| formula | case | functional | remark | result |
|---|---|---|---|---|
| amorphous SiO2 with 4.1 OH per nm² | intact adsorbed 1,3-dimethylimidazol-2-ylidene, coverage 0.69 per nm² | r2SCAN on r2SCAN+rVV10 geometries | one small patch, and a learned potential made the glass; the surface is metastable, as it has a lower form; at best metastable, as a reacted form is lower | E_vac(with adsorbate) − E_vac(without adsorbate) -1.25 eV |
| amorphous InGaZnO4 (cooled at 3 K/ps) | O atom (bonded to 3 Ga; 3.29 Å from the defect) at an O vacancy holding one H (charge -1; as H on metal; the missing O was bonded to 2 In and 1 Zn; nearest metals Zn at 1.4 Å, Ga at 1.5 Å, In at 2.4 Å, Zn at 2.9 Å and Zn at 3.5 Å) | DFT-r2SCAN | such values missed their lab check; a learned potential made the glass; metals trap two of the electrons, and in HSE06 such forms are almost never as stable as charge +1 | ¹⁷O NMR quadrupolar coupling parameter C_Q 4.99 MHz; quadrupolar asymmetry parameter η_Q 0.37 |